According to PET-MAD-S 1.6 (machine-learned potential), ordered HgS0.5Se0.25Te0.25 (I-4, #82) (remark: without LO-TO splitting) has an ω_max(Γ) of 250 cm-1.
At the MACE-MPA-0 (machine-learned potential) level, TaIrPtNi (Pmmm, #47) (remark: without LO-TO splitting) shows an ω_max(Γ) of 201 cm-1.